{"compound": "bare iridium (111) substrate", "system": "band of the antisymmetric N-C stretch of CH3 bonded to N (mixed with the rock of CH3 bonded to N; the lower in wavenumber of 2 such; one mode per cell) at the reacting site before the step SiMe3* → SiMe2* + Me* (earlier: SiMe3(NMe2) dissociates at its bond to NMe2), in-plane cell area of 1.0 nm²", "method": "r²SCAN+rVV10", "average length of the stretching bonds [angstrom]": 1.470, "longitudinal interatomic force constant (Cartesian IFC) of the bond [eV/Å²]": 17.5, "contribution of the assigned motion to the band [%]": 47}